ordered In0.6Al0.4P0.4As0.6 (Imm2) | GGA-PBEsol (remark: doubtful) | ε∞ (isotropic average) 11.35 | long-wavelength refractive index n∞ averaged over polarisation directions 3.369
ZrTi2GeO8 (Pmmm) | r²SCAN | ε∞ (isotropic average) 5.713 | long-wavelength refractive index n∞ averaged over polarisation directions 2.390
ZnHgWO4 (Cc) | GGA-PBEsol | ε∞ (isotropic average) 6.231 | long-wavelength refractive index n∞ averaged over polarisation directions 2.496
RbNa2H3 (Immm) | GGA-PBEsol | ε∞ (isotropic average) 3.099 | long-wavelength refractive index n∞ averaged over polarisation directions 1.760
BiTaO4 (C2/c) | GGA-PBEsol | ε∞ (isotropic average) 6.372 | long-wavelength refractive index n∞ averaged over polarisation directions 2.524
Sc3Al3N2O6 (C2/m) | GGA-PBEsol | ε∞ (isotropic average) 4.727 | long-wavelength refractive index n∞ averaged over polarisation directions 2.174
CsNaLiF3 (I4mm) | r²SCAN+D3(BJ)-ATM | ε∞ (isotropic average) 2.181 | long-wavelength refractive index n∞ averaged over polarisation directions 1.477 | birefringence (ne − no) 0.000
RbNaCdO2 (C2/m) | r²SCAN+D3(BJ) | ε∞ (isotropic average) 3.552 | long-wavelength refractive index n∞ averaged over polarisation directions 1.885
Ca3PBr3 (Pm-3m), -1% [001] uniaxial strain | LDA (remark: doubtful) | ε∞ (isotropic average) 5.549 | long-wavelength refractive index n∞ averaged over polarisation directions 2.356
Li2Ba2ZrSe3S2 (C2/m) | GGA-PBEsol (remark: doubtful) | ε∞ (isotropic average) 6.838 | long-wavelength refractive index n∞ averaged over polarisation directions 2.615
ordered Mg0.25Cd0.75F2 (Immm) | r²SCAN | ε∞ (isotropic average) 2.315 | long-wavelength refractive index n∞ averaged over polarisation directions 1.521
AgLiIn2Se4 (I-4), same cell size and shape as NaLiIn2Se4 | HLE16 | ε∞ (isotropic average) 5.028 | long-wavelength refractive index n∞ averaged over polarisation directions 2.242